First-principles data

We ran r²SCAN+D3(BJ) on Sn4S5Te3 (space group P3m1) (+2% uniaxial strain along [1-100]) and found that its mean transverse strain ε_trans is -0.616 %.